Computed values

crystal & functional & remark & D_0 [eV] \\
\hline
unimolecular decomposition of CHClBrI(g) to CHClBr(g) and I(g) & ωB97M-V//ωB97X-D3(BJ) & not checked against measurements & 1.83 \\
the gas-phase dissociation CoF(OH) → CoF + OH & B2GP-PLYP-D3(BJ)//ωB97X-D3(BJ) & not checked against measurements; an electronic state is unsure; a ground state's spin is unsure & 4.41 \\
the gas-phase dissociation GeH2Cl2 → GeHCl2 + H & CCSD(T)//ωB97X-D3(BJ) & not checked against measurements & 3.48 \\
gas-phase dissociation Nb(NtBu)(OH)3 → Nb(OH)3 + NtBu & ωB97M-V//ωB97X-D3(BJ) & not checked against measurements; a ground state's spin is unsure & 5.48 \\
gas-phase TaF₄(OH) fragmentation yielding TaF₄ and OH & r2SCAN-D4//ωB97X-D3(BJ) & not checked against measurements & 5.00 \\
gas-phase dissociation styrene → Ph + C2H3 & r2SCAN-D4//ωB97X-D3(BJ) & not checked against measurements & 4.59 \\
the gas-phase dissociation IrCp(NH3) → IrCp + NH3 & PBE0-D3(BJ)//ωB97X-D3(BJ) & not checked against measurements & 1.60 \\
gas-phase dissociation SnMe2(NMe2) → SnMe(NMe2) + CH3 & r2SCAN-D4//ωB97X-D3(BJ) & not checked against measurements & 1.17 \\